First-principles data

DD-r²SCANH with spin-orbit coupling run on monoclinic TlSbO4 [P2_1/c] finished: theoretical VBM–CBM gap = 2.0 eV